Simulation summary

[r2SCAN] nickel monoaluminide (Pm-3m), free-standing 0.65 nm diameter [111] nanowire, 14 atoms per repeat, as Al7Ni7, 300 K, current along the wire, by projection on atomic spheres: ballistic conductance projected onto the under-coordinated atoms, normalised to the total = 90.0 %
[PBEsol] CoAl (Pm-3m), free-standing 0.41 nm thick (111) film, 5 atomic layers, both faces Al-terminated, 300 K, current along [10-1], by projection on atomic spheres: G_layer/G_total (ballistic, layer 1 from the top, Al) = 6.2 %, G_layer/G_total (ballistic, layer 2 from the top, Co) = 42.2 %, G_layer/G_total (ballistic, layer 3 from the top, Al) = 3.2 %
[r2SCAN] cobalt disilicide (Fm-3m), free-standing 0.85 nm diameter [100] nanowire, 24 atoms per repeat, as Co8Si16, 300 K, current along the wire, by projection on atomic spheres (remark: magnetic here, unlike the bulk, perhaps spuriously; functionals differ widely on its moments; very sensitive to the Fermi level; a lower magnetic state may have been missed): ballistic conductance projected onto the under-coordinated atoms, normalised to the total = 84.0 %
[r2SCAN] molybdenum (Im-3m), free-standing 2.9 nm thick (110) film, 13 atomic layers, with 7.1 H atoms/nm² adsorbed in an ordered layer on the top face, 300 K, current along [1-1-1], by projection on atomic spheres: fraction of the ballistic conductance carried by the adsorbed H atoms = 0.1 %, proportion of the total ballistic conductance G_bal in atomic plane 1, counting from the top = 11.4 %, proportion of the total ballistic conductance G_bal in atomic plane 2, counting from the top = 6.3 %, proportion of the total ballistic conductance G_bal in atomic plane 3, counting from the top = 7.0 %, proportion of the total ballistic conductance G_bal in atomic plane 4, counting from the top = 7.0 %, proportion of the total ballistic conductance G_bal in atomic plane 5, counting from the top = 7.0 %
[r2SCAN] rhodium monosilicide (P213), free-standing 1.04 nm diameter [111] nanowire, 54 atoms per repeat, as Rh27Si27, 300 K, current along the wire, by projection on atomic spheres (remark: partly reconstructed from the ideal cut): ballistic conductance projected onto the under-coordinated atoms, normalised to the total = 82.0 %
[r2SCAN] molybdenum monophosphide (P-6m2), free-standing 0.8 nm thick (0001) film, 5 atomic layers, both faces Mo-terminated, with 5.5 Cl atoms/nm² adsorbed in an ordered layer on the top face, 300 K, current along [11-20], by projection on atomic spheres (remark: the adsorbed atoms are so close that they probably repel and overlap): fraction of the ballistic conductance carried by the adsorbed Cl atoms = 0.8 %, G_layer/G_total (ballistic, layer 1 from the top, Mo) = 34.8 %, G_layer/G_total (ballistic, layer 2 from the top, P) = 0.8 %, G_layer/G_total (ballistic, layer 3 from the top, Mo) = 30.5 %, G_layer/G_total (ballistic, layer 4 from the top, P) = 1.0 %, G_layer/G_total (ballistic, layer 5 from the top, Mo) = 32.1 %
[r2SCAN] niobium monoarsenide (I41md), free-standing 1.18 nm thick (001) film, 8 atomic layers, unlike faces with the top one Nb-terminated, with 8.3 F atoms/nm² adsorbed in an ordered layer on the top face, 300 K, current along the less conductive in-plane <100> axis, by projection on atomic spheres: fraction of the ballistic conductance carried by the adsorbed F atoms = 1.3 %, G_layer/G_total (ballistic, layer 1 from the top, Nb) = 22.5 %, G_layer/G_total (ballistic, layer 2 from the top, As) = 2.2 %, G_layer/G_total (ballistic, layer 3 from the top, Nb) = 19.1 %, G_layer/G_total (ballistic, layer 4 from the top, As) = 2.6 %, G_layer/G_total (ballistic, layer 5 from the top, Nb) = 14.8 %
[r2SCAN] Mo3Al (Pm-3n), free-standing 0.43 nm thick (100) film, 3 atomic layers, both faces Al/Mo-terminated, 300 K, current along the less conductive in-plane <100> axis, by projection on atomic spheres (remark: magnetic here, unlike the bulk, perhaps spuriously; functionals differ widely on its moments): relative contribution of atomic layer 1 from the top (aluminum and molybdenum) to the ballistic conductance = 40.4 %, G_layer/G_total (ballistic, layer 2 from the top, Mo) = 15.2 %, relative contribution of atomic layer 3 from the top (aluminum and molybdenum) to the ballistic conductance = 44.4 %
[r2SCAN] AlIr (Pm-3m), free-standing 1.84 nm diameter [110] nanowire, 84 atoms per repeat, as Al42Ir42, 300 K, current along the wire, by projection on atomic spheres (remark: the k-mesh may miscount a channel): ballistic conductance projected onto the under-coordinated atoms, normalised to the total = 73.0 %
[r2SCAN] ruthenium monoaluminide (Pm-3m), free-standing 0.63 nm thick (110) film, 3 atomic layers, with 7.9 O atoms/nm² adsorbed in an ordered layer on the top face, 300 K, current along [001], by projection on atomic spheres (remark: magnetic here, unlike the bulk, perhaps spuriously; functionals differ widely on its moments): fraction of the ballistic conductance carried by the adsorbed O atoms = 1.9 %, relative contribution of atomic layer 1 from the top (aluminum and ruthenium) to the ballistic conductance = 32.3 %, relative contribution of atomic layer 2 from the top (aluminum and ruthenium) to the ballistic conductance = 37.1 %, relative contribution of atomic layer 3 from the top (aluminum and ruthenium) to the ballistic conductance = 28.7 %
[r2SCAN] TiAl (P4/mmm), free-standing 0.7 nm thick (110) film, indices of the four-atom cell, 5 atomic layers, both faces Al-terminated, 300 K, current along [1-10], by projection on atomic spheres (remark: magnetic here, unlike the bulk, perhaps spuriously; functionals differ widely on its moments): G_layer/G_total (ballistic, layer 1 from the top, Al) = 5.1 %, G_layer/G_total (ballistic, layer 2 from the top, Ti) = 43.1 %, G_layer/G_total (ballistic, layer 3 from the top, Al) = 3.6 %
[r2SCAN] aluminium (Fm-3m), free-standing 1.15 nm thick (111) film, 5 atomic layers, with 7.3 H atoms/nm² adsorbed in an ordered layer on the top face, 300 K, current along [10-1], by projection on atomic spheres (remark: the adsorbed layer is unstable against desorbing as molecules): fraction of the ballistic conductance carried by the adsorbed H atoms = 2.3 %, proportion of the total ballistic conductance G_bal in atomic plane 1, counting from the top = 20.2 %, proportion of the total ballistic conductance G_bal in atomic plane 2, counting from the top = 18.7 %, proportion of the total ballistic conductance G_bal in atomic plane 3, counting from the top = 19.0 %, proportion of the total ballistic conductance G_bal in atomic plane 4, counting from the top = 19.6 %, proportion of the total ballistic conductance G_bal in atomic plane 5, counting from the top = 20.2 %
[r2SCAN] TaN (P-6m2), free-standing 2.16 nm thick (0001) film, 15 atomic layers, both faces Ta-terminated, 300 K, current along [11-20], by projection on atomic spheres (remark: magnetic here, unlike the bulk, perhaps spuriously; functionals differ widely on its moments; another spin state competes): G_layer/G_total (ballistic, layer 1 from the top, Ta) = 40.0 %, G_layer/G_total (ballistic, layer 2 from the top, N) = 1.3 %, G_layer/G_total (ballistic, layer 3 from the top, Ta) = 4.0 %, G_layer/G_total (ballistic, layer 4 from the top, N) = 0.2 %, G_layer/G_total (ballistic, layer 5 from the top, Ta) = 2.3 %, G_layer/G_total (ballistic, layer 6 from the top, N) = 0.3 %
[r2SCAN] Al3Sc (Pm-3m), free-standing 1.89 nm thick (111) film, 8 atomic layers, with 3.5 F atoms/nm² adsorbed in an ordered layer on the top face, 300 K, current along [10-1], by projection on atomic spheres: fraction of the ballistic conductance carried by the adsorbed F atoms = 0.9 %, relative contribution of atomic layer 1 from the top (aluminum and scandium) to the ballistic conductance = 14.5 %, relative contribution of atomic layer 2 from the top (aluminum and scandium) to the ballistic conductance = 13.6 %, relative contribution of atomic layer 3 from the top (aluminum and scandium) to the ballistic conductance = 10.6 %, relative contribution of atomic layer 4 from the top (aluminum and scandium) to the ballistic conductance = 10.6 %, relative contribution of atomic layer 5 from the top (aluminum and scandium) to the ballistic conductance = 10.4 %
[r2SCAN] copper dialuminide (I4/mcm), free-standing 0.83 nm diameter [001] nanowire, 18 atoms per repeat, as Al12Cu6, 300 K, current along the wire, by projection on atomic spheres: ballistic conductance projected onto the under-coordinated atoms, normalised to the total = 77.0 %
[r2SCAN] WSi2 (I4/mmm), free-standing 0.91 nm thick (110) film, 4 atomic layers, 300 K, current along [1-1-1], by projection on atomic spheres: relative contribution of atomic layer 1 from the top (tungsten and silicon) to the ballistic conductance = 34.8 %, relative contribution of atomic layer 2 from the top (tungsten and silicon) to the ballistic conductance = 15.2 %
[r2SCAN] RuSi (Pm-3m), free-standing 1.02 nm thick (100) film, 7 atomic layers, both faces Si-terminated, 300 K, current along [010], by projection on atomic spheres (remark: magnetic here, unlike the bulk, perhaps spuriously; functionals differ widely on its moments): G_layer/G_total (ballistic, layer 1 from the top, Si) = 15.9 %, G_layer/G_total (ballistic, layer 2 from the top, Ru) = 22.0 %, G_layer/G_total (ballistic, layer 3 from the top, Si) = 3.9 %, G_layer/G_total (ballistic, layer 4 from the top, Ru) = 16.5 %
[r2SCAN] titanium disilicide (Fddd), free-standing 0.64 nm thick (001) film, with a the shortest axis and c the longest, 3 atomic layers, 300 K, current along [1-10], by projection on atomic spheres: relative contribution of atomic layer 1 from the top (titanium and silicon) to the ballistic conductance = 34.3 %, relative contribution of atomic layer 2 from the top (titanium and silicon) to the ballistic conductance = 23.5 %, relative contribution of atomic layer 3 from the top (titanium and silicon) to the ballistic conductance = 42.1 %
[PBEsol] platinum (Fm-3m), free-standing 4.07 nm thick (111) film, 18 atomic layers, 300 K, current along [10-1], by projection on atomic spheres: proportion of the total ballistic conductance G_bal in atomic plane 7, counting from the top = 5.6 %, proportion of the total ballistic conductance G_bal in atomic plane 8, counting from the top = 5.6 %, proportion of the total ballistic conductance G_bal in atomic plane 9, counting from the top = 5.5 %, proportion of the total ballistic conductance G_bal in atomic plane 10, counting from the top = 5.5 %, proportion of the total ballistic conductance G_bal in atomic plane 11, counting from the top = 5.6 %, proportion of the total ballistic conductance G_bal in atomic plane 12, counting from the top = 5.6 %
[r2SCAN] copper (Fm-3m), free-standing 1.14 nm thick (110) film, 9 atomic layers, 300 K, current along [1-10], by projection on atomic spheres: proportion of the total ballistic conductance G_bal in atomic plane 1, counting from the top = 10.7 %, proportion of the total ballistic conductance G_bal in atomic plane 2, counting from the top = 11.4 %, proportion of the total ballistic conductance G_bal in atomic plane 3, counting from the top = 11.3 %, proportion of the total ballistic conductance G_bal in atomic plane 4, counting from the top = 10.6 %, proportion of the total ballistic conductance G_bal in atomic plane 5, counting from the top = 12.0 %
[r2SCAN] Ir (Fm-3m), free-standing 1 nm diameter [100] nanowire, 21 atoms per repeat, 300 K, current along the wire, by projection on atomic spheres: ballistic conductance projected onto the under-coordinated atoms, normalised to the total = 87.0 %
[r2SCAN] nickel monosilicide (Pnma), free-standing 0.84 nm thick (001) film, 12 atomic layers, both faces Si-terminated and cut 0.59 Å above the next Ni layer, with 5.9 H atoms/nm² adsorbed in an ordered layer on the top face, 300 K, current along [010], by projection on atomic spheres: G_layer/G_total (ballistic, layer 6 from the top, Ni) = 12.9 %, G_layer/G_total (ballistic, layer 7 from the top, Ni) = 11.5 %, G_layer/G_total (ballistic, layer 8 from the top, Si) = 3.3 %, G_layer/G_total (ballistic, layer 9 from the top, Si) = 3.0 %, G_layer/G_total (ballistic, layer 10 from the top, Ni) = 11.2 %, G_layer/G_total (ballistic, layer 11 from the top, Ni) = 15.4 %
[r2SCAN] cobalt monosilicide (P213), free-standing 1.75 nm thick (100) film, 32 atomic layers, both faces Co/Si-terminated and cut 0.87 Å above the next Co/Si layer, 300 K, current along the more conductive in-plane <100> axis, by projection on atomic spheres (remark: magnetic here, unlike the bulk, perhaps spuriously; functionals differ widely on its moments): G_layer/G_total (ballistic, layer 13 from the top, Co) = 2.6 %, G_layer/G_total (ballistic, layer 14 from the top, Si) = 0.2 %, G_layer/G_total (ballistic, layer 15 from the top, Si) = 0.1 %, G_layer/G_total (ballistic, layer 16 from the top, Co) = 3.0 %, G_layer/G_total (ballistic, layer 17 from the top, Co) = 3.0 %, G_layer/G_total (ballistic, layer 18 from the top, Si) = 0.2 %
[r2SCAN] moly disilicide (I4/mmm), free-standing 1.36 nm thick (110) film, 6 atomic layers, 300 K, current along [1-1-1], by projection on atomic spheres: relative contribution of atomic layer 1 from the top (molybdenum and silicon) to the ballistic conductance = 39.0 %, relative contribution of atomic layer 2 from the top (molybdenum and silicon) to the ballistic conductance = 5.8 %, relative contribution of atomic layer 3 from the top (molybdenum and silicon) to the ballistic conductance = 5.2 %, relative contribution of atomic layer 4 from the top (molybdenum and silicon) to the ballistic conductance = 5.2 %, relative contribution of atomic layer 5 from the top (molybdenum and silicon) to the ballistic conductance = 5.7 %, relative contribution of atomic layer 6 from the top (molybdenum and silicon) to the ballistic conductance = 39.0 %
[r2SCAN] wolfram (Im-3m), free-standing 1.12 nm thick (110) film, 5 atomic layers, 300 K, current along [1-1-1], by projection on atomic spheres: proportion of the total ballistic conductance G_bal in atomic plane 1, counting from the top = 28.7 %, proportion of the total ballistic conductance G_bal in atomic plane 2, counting from the top = 13.9 %, proportion of the total ballistic conductance G_bal in atomic plane 3, counting from the top = 14.7 %
[PBEsol] Co (Fm-3m), free-standing 0.73 nm diameter [100] nanowire, 14 atoms per repeat, 300 K, current along the wire, by projection on atomic spheres: ballistic conductance projected onto the under-coordinated atoms, normalised to the total = 85.0 %
[r2SCAN] tungsten monocarbide (P-6m2), free-standing 2.98 nm thick (0001) film, 21 atomic layers, both faces W-terminated, 300 K, current along [11-20], by projection on atomic spheres: G_layer/G_total (ballistic, layer 1 from the top, W) = 16.8 %, G_layer/G_total (ballistic, layer 2 from the top, C) = 1.9 %, G_layer/G_total (ballistic, layer 3 from the top, W) = 6.8 %, G_layer/G_total (ballistic, layer 4 from the top, C) = 0.9 %, G_layer/G_total (ballistic, layer 5 from the top, W) = 5.9 %, G_layer/G_total (ballistic, layer 6 from the top, C) = 0.8 %
[r2SCAN] elemental tantalum (Im-3m), free-standing 0.83 nm diameter [110] nanowire, 14 atoms per repeat, 300 K, current along the wire, by projection on atomic spheres (remark: magnetic here, unlike the bulk, perhaps spuriously; functionals differ widely on its moments; very sensitive to the Fermi level): ballistic conductance projected onto the under-coordinated atoms, normalised to the total = 92.0 %
[r2SCAN] Rh (Fm-3m), free-standing 1.76 nm thick (111) film, 8 atomic layers, with 8 H atoms/nm² adsorbed in an ordered layer on the top face, 300 K, current along [10-1], by projection on atomic spheres (remark: magnetic here, unlike the bulk, perhaps spuriously; functionals differ widely on its moments): proportion of the total ballistic conductance G_bal in atomic plane 6, counting from the top = 11.3 %, proportion of the total ballistic conductance G_bal in atomic plane 7, counting from the top = 12.9 %, proportion of the total ballistic conductance G_bal in atomic plane 8, counting from the top = 13.6 %
[r2SCAN] Ru2Si (Pnma), free-standing 0.44 nm thick (100) film, 10 atomic layers, both faces Ru-terminated and cut 0.18 Å above the next Si layer, 300 K, current along [010], by projection on atomic spheres (remark: magnetic here, unlike the bulk, perhaps spuriously; functionals differ widely on its moments; a lower magnetic state may have been missed): G_layer/G_total (ballistic, layer 1 from the top, Ru) = 19.2 %, G_layer/G_total (ballistic, layer 2 from the top, Si) = 1.1 %, G_layer/G_total (ballistic, layer 3 from the top, Si) = 0.9 %, G_layer/G_total (ballistic, layer 4 from the top, Ru) = 11.4 %, G_layer/G_total (ballistic, layer 5 from the top, Ru) = 17.4 %
[r2SCAN] Ru (P63/mmc), free-standing 1.88 nm thick (10-10) film, 16 atomic layers, both faces Ru-terminated and cut 0.78 Å above the next layer, 300 K, current along [1-210], by projection on atomic spheres (remark: magnetic here, unlike the bulk, perhaps spuriously; functionals differ widely on its moments): proportion of the total ballistic conductance G_bal in atomic plane 1, counting from the top = 8.1 %, proportion of the total ballistic conductance G_bal in atomic plane 2, counting from the top = 7.5 %, proportion of the total ballistic conductance G_bal in atomic plane 3, counting from the top = 6.5 %, proportion of the total ballistic conductance G_bal in atomic plane 4, counting from the top = 5.4 %, proportion of the total ballistic conductance G_bal in atomic plane 5, counting from the top = 5.7 %, proportion of the total ballistic conductance G_bal in atomic plane 6, counting from the top = 6.1 %
[r2SCAN] nickel disilicide (Fm-3m), free-standing 1.71 nm thick (110) film, 9 atomic layers, 300 K, current along [1-10], by projection on atomic spheres: relative contribution of atomic layer 1 from the top (nickel and silicon) to the ballistic conductance = 13.0 %, relative contribution of atomic layer 2 from the top (nickel and silicon) to the ballistic conductance = 9.4 %, relative contribution of atomic layer 3 from the top (nickel and silicon) to the ballistic conductance = 9.7 %, relative contribution of atomic layer 4 from the top (nickel and silicon) to the ballistic conductance = 11.4 %, relative contribution of atomic layer 5 from the top (nickel and silicon) to the ballistic conductance = 13.0 %